Simulation summary

GGA-PBEsol gives Al5C3N in P63mc ((10-10) biaxial strain, ε = -3%) (remark: doubtful) a mean electronic relative permittivity of 7.214 and a long-wavelength refractive index (mean over directions) of 2.686.